Calculated properties

crystal & space group & system & method & result \\
\hline
antiperovskite La3InN & Pm-3m & (110) surface, ending in half a plane of La over LaInN & r²SCAN+rVV10 & surface relaxation Δz of the outer La atoms (relative to the slab center, outward positive) -0.34 Å \\
Cs3Y(PO4)2 & P21 & F on O's site, site 2a at 0.43 0.32 0.99, in the growth that favours it most & r²SCAN with HSE06 band edges & E$_{f}$(q = +1, E$_{F}$ = E$_{VBM}$) -2.60 eV; E$_{f}$(q = -1, E$_{F}$ = E$_{VBM}$) 5.68 eV \\